{"compound": "AlPOTeSe2", "space_group": "P1", "method": "r2SCAN+D3(BJ)", "remark": "doubtful: it includes the strain energy of another functional's geometry", "energy of mixing ΔE_mix (reference states: AlPOSe3 and AlPOTe3, both in space group P1) [meV per atom]": 5.648}